Simulation summary

crystal, symmetry, theory, result
La5Ir2Sn2, Cmce, r2SCAN, worst-axis ρ_0λ 41.8 ×10⁻¹⁶ Ω m²
GdTaSi, P4/nmm, r2SCAN, worst-axis ρ_0λ 84.5 ×10⁻¹⁶ Ω m²; spin polarisation of the current 24 %